Calculated properties

Compound & Symmetry & Case & Functional & Surface energy per unit area [J/m²] \\
\hline
barium lanthanum oxide (Ba$_3$LaO$_4$) & C2/m & (010) slab, film 3.8 angstroms in thickness & PBEsol & 0.5 \\